DFT results

formula  case  functional  remark  result
AlCl3 adsorbed on chlorinated α-Al2O3(0001), with 5.1 terminal Cl and 5.1 bridging OH per nm²  coverage 0.73 × 10¹⁴ cm⁻², molecular state  HSE06-D3//r2SCAN+rVV10  not checked against measurements  ΔE_ads relative to ½ Al2Cl6(g) -0.15 eV
a-SiO2 (4.1 OH/nm²)  reaction O-H* + AlEt3 → O-AlEt2* + C2H6 (AlEt3 = triethylaluminium) at a full inhibitor layer of (dimethylamino)trimethylsilane (bound by SiMe3(NMe2) + H* → SiC3H9* + C2H7N; 2.8 per nm²), less one molecule per cell,, 10 Pa gas pressure, 1.45 nm² cell  transition-state theory on HSE06-D3(BJ)//r2SCAN+rVV10  not checked against measurements; one patch of a glass that a learned potential made; the slab has a lower form; with estimated vibrations  log₁₀ of the net reaction rate per surface site (s⁻¹) at 150 °C, side reactions ignored 2.0; log₁₀ of the net reaction rate per surface site (s⁻¹) at 250 °C, side reactions ignored 1.2; log₁₀ of the net reaction rate per surface site (s⁻¹) at 350 °C, side reactions ignored 0.6
reaction Mo(CH2CHCH2)Cp(CO)2* → MoCp(CO)2* + CH2CHCH2* on Mo(110)  -  RPBE//rev-vdW-DF2  it probably has a faster way to split; only an estimate, as no saddle converged  reaction barrier measured from the adsorbed reactant 0.12 eV; transition-state energy relative to the gas-phase reactant -2.21 eV
indium gallium oxide (amorphous, 1 In per 1 Ga)  O atom (bonded to 4 In; 2.96 Å from the defect) at interstitial H (charge +1; as a hydroxyl; nearest metals In at 2.7 Å, In at 2.7 Å, In at 2.9 Å, Ga at 2.9 Å and In at 3.0 Å)  r²SCAN  not checked against measurements; a learned potential made the glass; without the cell's charged background, about 0.2 eV higher per unit of positive charge; with the core hole its sign may differ  O 1s binding energy shift without final-state effects, relative to the O average in the defect-free film 0.76 eV; initial-state ΔBE(O 1s) vs. the same atom without the defect 0.02 eV